DFT results

- cubic barium tin oxide, structure from r2SCAN relaxation: G0W0@r2SCAN, plus r2SCAN's shift by spin-orbit coupling theoretical band gap 2.97 eV; vs lab value: band gap 3.1 eV (perovskite)
- In2La2BaS7 (#55), structure from r2SCAN relaxation: r2SCAN with spin-orbit coupling theoretical band gap 1.76 eV